Computed values

zinc beryllium telluride (ZnBeTe2) [Pmn2_1], H(i); HSE06; (-1/+1) CTL above the VBM: 0.48 eV; (-1/+1) CTL below the CBM: 2.09 eV
KH [Fm-3m], interstitial K; HSE06; (0/+1) CTL above the VBM: 4.36 eV; (0/+1) CTL below the CBM: 0.14 eV
Mg4P6N12S [I-43m], C on N's site; HSE06; (0/+1) CTL above the VBM: 0.68 eV; (0/+1) CTL below the CBM: 5.67 eV; (-1/0) CTL above the VBM: 2.58 eV; (-1/0) CTL below the CBM: 3.77 eV
BaAl2O(BO3)2 [R32], N on O's site, site 18f at 0.03 0.57 0.93; HSE06; (0/+1) CTL above the VBM: 0.85 eV; (0/+1) CTL below the CBM: 5.54 eV; (-1/0) CTL above the VBM: 3.10 eV; (-1/0) CTL below the CBM: 3.29 eV
Al17 N3 O21 [P1], H(i); r2SCAN with HSE06 band edges (remark: further charges may be stable); (-1/+1) CTL above the VBM: 4.07 eV; (-1/+1) CTL below the CBM: 1.80 eV
wurtzite AlN [P63mc], Be on Al's site next to Hf on Al's site; HSE06; (0/+1) CTL above the VBM: 0.46 eV; (0/+1) CTL below the CBM: 5.14 eV; (-1/0) CTL above the VBM: 5.38 eV; (-1/0) CTL below the CBM: 0.22 eV
α-aluminum(III) oxide [R-3c], Ca(Al); PBE0; (+1/+2) CTL above the VBM: 0.63 eV; (0/+1) CTL above the VBM: 1.02 eV; (-1/0) CTL above the VBM: 1.37 eV
WO2Cl2 (tungstyl chloride) [Pmc2_1], Se(Cl); DD-RSH-CAM (remark: further charges may be stable); (+2/+3) CTL above the VBM: 2.19 eV; (+2/+3) CTL below the CBM: 2.45 eV; (+1/+2) CTL above the VBM: 2.24 eV; (+1/+2) CTL below the CBM: 2.39 eV; (0/+1) CTL above the VBM: 2.97 eV; (0/+1) CTL below the CBM: 1.67 eV
Hg2Cd3SeS4 [I-4m2], Se vacancy; DD-RSH-CAM (remark: further charges may be stable); (0/+2) CTL above the VBM: 1.03 eV; (0/+2) CTL below the CBM: 0.33 eV
monoclinic BIT, V(O), Wyck. 2a, frac. coords. 0.57 0.46 0.67; r2SCAN with HSE06 band edges (remark: further charges may be stable); (0/+2) CTL above the VBM: 2.96 eV; (0/+2) CTL below the CBM: 0.87 eV
ordered Hf0.5Zr0.5O2 [Pc], V(O)-N(O) pair, alloy with ordered site occupancy; HSE06 (remark: a level of N_O–v_O may be missing); (+1/+3) CTL above the VBM: 1.87 eV; (+1/+3) CTL below the CBM: 3.71 eV; (0/+1) CTL above the VBM: 4.02 eV; (0/+1) CTL below the CBM: 1.56 eV; (-1/0) CTL above the VBM: 4.08 eV; (-1/0) CTL below the CBM: 1.51 eV
indium aluminum arsenide (InAl2As3) [Cc], V(As), Wyck. 4a, frac. coords. 0.14 0.09 0.39; r2SCAN+rVV10 with HSE06 band edges; (0/+1) CTL above the VBM: 0.96 eV; (0/+1) CTL below the CBM: 1.08 eV; (-1/0) CTL above the VBM: 1.00 eV; (-1/0) CTL below the CBM: 1.04 eV; (-2/-1) CTL above the VBM: 1.94 eV; (-2/-1) CTL below the CBM: 0.10 eV